crystal & symmetry & functional & elastic constant C13 [GPa] & elastic constant C33 [GPa] & elastic constant C44 [GPa] & Poisson's ratio (Hill average) & longitudinal speed of sound in a polycrystal [km/s] & transverse speed of sound in a polycrystal [km/s] \\
\hline
AuIrS₂ & R-3m & GGA-PBEsol & 108.6 & 342.0 & 20.86 & 0.368 & 4.316 & 1.970 \\
Mg₅CdZn₂O₈ & P4/mmm & GGA-PBEsol & 107.4 & 259.8 & 99.34 & 0.263 & 7.430 & 4.214 \\
LiBaSb & P-6m2 & GGA-PBEsol & 12.62 & 64.24 & 16.99 & 0.222 & 3.578 & 2.138 \\
Fr₂CdH₄ & I4/mmm & GGA-PBEsol & 8.05 & 26.17 & 6.28 & 0.235 & 2.149 & 1.264 \\